Calculations on SiH₃Cl on Co/Si-terminated CoSi(100) + 1.3 iPr-amd/nm² precoverage (1.56 nm² cell, iPr-amd: N,N'-diisopropylacetamidinate) with r²SCAN+rVV10//rev-vdW-DF2 (remark: the same calculation in rev-vdW-DF2 missed its lab check on clean surfaces; it may split as it lands; the slab's lower magnetic state isn't used) yield a binding energy to the surface (negative if bound) of -1.92 eV.